Calculated properties

## C (Fd-3m), Be on C's site next to O on C's site, charge 0, atom: Be with 3 C at 1.63 Å and 1 O at 1.68 Å, part of the defect
r2SCAN ΔSCF results
remark: such values missed their lab check, which had only other elements; one k-point can split like atoms by about 0.3 eV; functionals differ on Be's initial-state shifts
initial-state part of the Be 1s shift (relative to Be on C's site at charge -2): 3.30 eV
final-state (screening) part of the Be 1s shift (relative to Be on C's site at charge -2): 0.20 eV